{"formula": "monoclinic HfO2", "case": "palladium-on-hafnium substitution, net spin 1 μB at charge -1 and 0 μB at charge -2, in a metastable form at charge -1", "xc": "HSE", "remark": "the host also self-traps holes; such energies were too low in their lab check", "vertical emission energy for radiative capture of a hole by the defect in charge state -2 [eV]": 0.98, "vertical photoionisation energy for hole release from charge state -1 [eV]": 3.67}